DFT results

Compound & Space group & System & Method & Result \\
\hline
zinc blende GaP & F$\bar{4}$3m & point defect $\mathrm{Cl_{P}}$ & DD-RSH-CAM & r$_{min}$(Cl–Ga), charge state q = +2 2.58 Å; displacement of Cl from the lattice site in charge state +2 0.06 Å; r$_{min}$(Cl–Ga), charge state q = 0 2.36 Å; displacement of Cl from the lattice site in charge state 0 0.97 Å; r$_{min}$(Cl–Ga), charge state q = -2 2.25 Å; displacement of Cl from the lattice site in charge state -2 1.39 Å \\
cubic GaSb & - & point defect $\mathrm{Cl_{i}}$ & DD-RSH-CAM & r$_{min}$(Cl–Ga), charge state q = +1 2.29 Å \\